Calculated properties

Task: estimate the r2SCAN result for an O atom (bonded to 2 In and 1 Ga; 2.54 Å from the defect) at an O vacancy holding one H (charge +1; as H on metal; the missing O was bonded to 3 In and 1 Zn; nearest metals In at 2.1 Å, In at 2.1 Å, In at 2.5 Å, Zn at 2.7 Å and Ga at 3.1 Å) in a-InGaZnO4 model prepared by cooling at 3 K/ps (remark: such values missed their lab check; a learned potential made the glass).
Answer: nuclear quadrupole coupling constant C_Q of ¹⁷O 5.49 MHz and quadrupolar asymmetry parameter ηQ 0.32

Q: What does r²SCAN+rVV10 give for the reaction O-H* + O-SiH2I* → (O)2SiH2* + HI (later ligand exchange; following O-H* + SiH2I2 → O-SiH2I* + HI; the grafted Si is bonded to one O of the surface) on amorphous SiO2 with 4.1 OH per nm² (1.45 nm² cell) (remark: one patch of a glass that a learned potential made)?
A: The Bader charge on the reacting Si atom in the transition state is 2.90 e and the Bader charge on the reacting I atom in the transition state is -0.59 e.